Computed values

formula, space group, system, functional, calculated E_gap [eV]
FrLiZnPo2, I-4m2, "(100) surface, 9.1 Å film", HISS, 1.8
Co8 Cu2 Ni1, No. 12, -, PBEsol+DMFT, 0.0
RbWCl6, R-3m, "(11-20) surface, 4.7 Å film", hybrid DFT (HSE06), 0.0
Ge1 Sc1 Te4, No. 36, "ultrathin sheet, 2 layers", r2SCAN+rVV10, 0.0